First-principles data

SeS2 (selenium disulfide) (C2, no. 5); PBE+D3(BJ); orientationally averaged electronic relative permittivity εr,∞: 8.759; long-wavelength index of refraction (isotropic average): 2.960
Mg2GeSiN4 (Pc); GGA-PBEsol; orientationally averaged electronic relative permittivity εr,∞: 4.718